Calculated properties

According to r2SCAN+rVV10, TaSiTe (P4/nmm, No. 129) (remark: doubtful: it includes the strain energy of another functional's geometry) has an E_form of -0.42 eV/atom.
According to HSE06, In2SbAsS6Se2 (P1, No. 1) has an E_form of -0.28 eV/atom.
According to PET-MAD-S 1.6 (machine-learned potential), V5W4 (I4/mmm, No. 139) has an E_form of -0.11 eV/atom.
According to r2SCAN+rVV10, Fe2ZnAl (I-4m2, No. 119) has an E_form of -0.09 eV/atom.